DFT results

Calculations on a Hf₃NbAl₈(011̄2) slab (R3m) (HfNb termination above 2 Al) with r²SCAN yield a work function φ of 3.71 eV.

With r²SCAN+rVV10, we obtain for a Sb₂Se₃(201) slab (C2/m) (Se termination above Se and Sb) an outward relaxation of surface Se atoms relative to the slab center of -0.02 Å.

Calculations on a BaSr₃Ti₄O₁₂(101) slab (P4/mmm) (a half-occupied layer of BaO termination above TiO₂, from the bulk band edges) with r²SCAN yield a conduction band minimum below the vacuum level of 2.69 eV.

With r²SCAN with HSE06 band edges, we obtain for a hydrogen interstitial defect in AuOF (R3̄) a ZPL energy for hole capture by the 0 charge state of 1.75 eV, a dFC (hole capture, initial charge state 0) of 0.63 eV, an emission peak energy for radiative hole capture in charge state 0 of 1.12 eV and a FWHM at 300 K of the luminescence from hole capture by a centre of charge 0 of 0.47 eV.

With HSE, we obtain for gallium replacing silicon in Ti₂Pt₂SnSi (Pm) (crystallographic site 1a located at 0.25, 0, 0.24) an acceptor level (-/0) above Ev of 0.03 eV and an acceptor level (-/0) below Ec of 1.41 eV.

With r²SCAN+rVV10 with HSE06 band edges, we obtain for cobalt replacing indium in CdIn₄As₄S (R3m) (3a position (0, 0, 0.2), optimal growth conditions for forming this defect) a formation energy (charge 0, Fermi level at VBM) of 1.52 eV, a formation energy (charge -1, Fermi level at VBM) of 1.66 eV and a formation energy (charge -2, Fermi level at VBM) of 3.03 eV.

Calculations on a CuSnF₆(101̄) slab (P1̄) (a half-occupied layer of F termination above 2 F, CuSn, 2 F and 2 F, from the bulk band edges) with r²SCAN yield a conduction band minimum below the vacuum level of 6.80 eV.

Calculations on La₂CdCl₈ (C2/m) with r²SCAN+rVV10 yield a hull distance of 55 meV/atom, a cohesive energy Ec of 4.27 eV atom⁻¹ and a crystallographic density Dx of 3.82 g/cm³.

With r²SCAN+U, we obtain for a random alloy of Lu₀.₃₇₅Y₀.₆₂₅VO₃ (Pnma) an atomic volume of 11.2 Å^3/atom.

With r²SCAN, we obtain for a BaMg₂Ge₂(101) slab (I4/mmm) (a half-occupied layer of Ba termination above Mg) an outward relaxation of surface Ba atoms relative to the slab center of -0.23 Å.

With r²SCAN with HSE06 band edges, we obtain for aluminum replacing silicon in Ga₂Si₂O₇ (P2₁/c) (optimal growth conditions for forming the defect) a defect formation energy at mid-gap of 0.92 eV.

Calculations on a hafnium-on-silicon antisite defect in BaHfSi₃O₉ (P6̄c2) with r²SCAN with HSE06 band edges yield a no. of unpaired e⁻ (charge +1) of 1, a no. of unpaired e⁻ (charge 0) of 0.00 and a no. of unpaired e⁻ (charge -2) of 0.00.

Calculations on a pair made of germanium replacing gallium and tin replacing gallium in beta-Ga₂O₃ with r²SCAN (remark: at or just beyond a band edge in HSE06) yield a transition level (0/2+) above Ev of 3.41 eV.

With HSE, we obtain for a LaCuOS(102) slab (P4/nmm) (CuO termination above LaS, from the bulk band edges) an ionization potential (IP) of 4.45 eV.

Calculations on the (110) surface of Ba2Ir3O9 (I23) (ending in O over O and Ir and, on the other side, ending in O over Ir) with r²SCAN yield an average surface energy of the two slab faces of 1.07 J m-2 and a mean tensile surface stress averaged over in-plane directions of 0.6 N/m.

With r²SCAN+rVV10, we obtain for ZrTiGe₂Te₂ (P4mm) an electronic density of states N(EF) with SO coupling of 0.22 per eV per atom.